Computed values

cadmium(II) telluride, In-on-Cd substitution paired with an Ag-on-Cd substitution (In(Cd)–Ag(Cd)), charge 0, atom: Te with 1 In at 2.80 Å, 1 Ag at 2.82 Å and 2 Cd at 2.85 to 2.86 Å, 2.8 Å from the defect by DFT-r2SCAN -> Te Bader charge q (ground state) -0.52 e, shift in the QTAIM atomic charge of Te from its value in the defect-free crystal 0.08 e